monoclinic hafnium oxide (space group P2_1/c, No. 14) was studied in GGA-PBEsol, where its energy per atom referenced to the Pca21 structure equals -21.43 meV per atom.